Computed values

Crystal  Symmetry  Case  Theory  Remark  Result
In5Al2Sb7  P1  -  AM05  -  calculated occupied-unoccupied gap 0.111 eV
Fe2Nb2O7  C2/m  (010) surface, 4.0 Å film  PBEsol  -  magnetic moment per atom 0.73 Bohr magnetons per atom
Ca2AgO6I  R3  Pd substitutional on Ag, 1 in 4  PET-OMat-S (machine-learned potential)  -  energy of substitution 1.19 eV
Ag12InSn3  P4/mmm  neutral vacancy on the Ag sublattice (site 2 of 5), 32-atom cell, from the pure elements  MACE-MPA-0 (machine-learned potential)  -  formation energy E_f 0.50 eV
Mo2PtPd6  C2/m  -  EAM (force field)  -  G_VRH 35.66 GPa; aggregate Young's modulus Y (VRH) 99.54 GPa; ν (Hill average) 0.396; polycrystalline longitudinal sound velocity 4.091 km s⁻¹; aggregate shear-wave velocity VS 1.700 km s⁻¹; Debye temperature ΘD from the average sound velocity 230.5 K
Cu3Nb2O8  P-1  (010)-oriented surface, 14.4 Å film  vdW-DF2  not the ground state  density of states within about 0.2 eV of the Fermi energy 0.469 states/eV per atom; spin polarisation near the Fermi level -6.18 %; largest atomic spin magnetic moment 0.543 μB
TiWMoAl  F-43m  (110)-oriented surface, 8.8 Å film  r2SCAN  -  work function 4.62 eV
Ta5NbN3  R3  -  PBEsol  -  density of states within about 0.4 eV of the Fermi energy 0.411 states/eV per atom
CdHg2S3  Imm2  (100)-oriented surface, 10.4 Å film  r2SCAN+SOC  doubtful: it includes the strain energy of another functional's geometry  surface energy σ 0.32 J m-2
Ga6NP3As2  Pm  Hg substitutional on Ga (site 5 of 6), 1 in 12  PBEsol  -  energy of substitution 1.15 eV
RuIrCo3  -  (010) film, about 7 Å thick (on the ordered crystal's own axes)  optPBE-vdW  -  calculated bandgap energy 0.00 eV
Ti5Si2Bi  Fmmm  Pb substitutional on Si, 1 in 8  HSE06  -  energy of substitution 2.71 eV
ordered Ga0.5Al0.5Se  -  freestanding sheet  HSE06  doubtful  IP 5.96 eV
MnGe2  I4/mcm  (100)-oriented surface, 11.7 Å film  PBEsol  -  surface energy σ 1.88 J m-2
Ga2Al4As3Sb3  P3m1  neutral Ga-on-As antisite (next to 1 Al and 3 Ga), 48-atom cell, from the pure elements  MACE-MPA-0+D3(BJ) (machine-learned potential)  -  formation energy E_f 1.37 eV
Sn3PtS6Se2  P3m1  P substituting for Se (next to 3 Pt), 1 in 6  HSE06+D3(BJ)  -  calculated widest gap in the density of states around EF 0.417 eV; calculated occupied-unoccupied gap 0.417 eV; total magnetic moment per cell 1 μB; largest atomic spin magnetic moment 0.275 μB
Y3RhGe3  P-1  In substitutional on Ge (next to 1 Ge, 3 Rh and 5 Y), 1 in 12  HSE06  -  density of states within about 0.4 eV of the Fermi energy 0.473 states/eV per atom
β-Hg  I4/mmm  neutral He interstitial, 32-atom cell, from the pure elements  PBEsol  -  formation energy E_f 0.66 eV
Sc3Ru3ZnGa8  Pm-3m  far pair  r2SCAN+SOC  doubtful: it includes the strain energy of another functional's geometry  pair interaction energy E_int (negative values indicate attraction) 0.255 eV
NaAu3ZrTe4  P-43m  neutral Zr-on-Na antisite, 36-atom cell  PBEsol  doubtful: the moment doesn't fit the electron count, so bands are partly filled on this k-mesh  total magnetic moment per cell 0.750 μB; largest atomic spin magnetic moment 0.326 μB
CaLaS2  -  slab cut parallel to the (110) plane, about 12 Å thick ({100} on the underlying cubic axes)  HSEsol  -  work function 1.85 eV
NbW2  P-3m1  (0001)-oriented surface, 11.0 Å film  MS-B86bl  doubtful: it includes the strain energy of another functional's geometry  surface energy σ 3.16 J m-2
Ca2CrNbO6  P2_1/c  (010)-oriented surface, 5.5 Å film  HSE06  not the ground state  calculated bandgap energy 3.29 eV
TaWN2  Cmc2_1  -  r2SCAN  -  formation enthalpy -0.76 eV atom⁻¹